CS2 in P42/mnm, at 2 gigapascals by DFT-LDA → frequency of the lowest Γ-point optical mode (negative values denote imaginary frequencies) 82.60 cm-1
C2H2N2S2 in Pbca, at 4.5 GPa by r²SCAN+D3(BJ) → frequency of the lowest Γ-point optical mode (negative values denote imaginary frequencies) 48.77 cm-1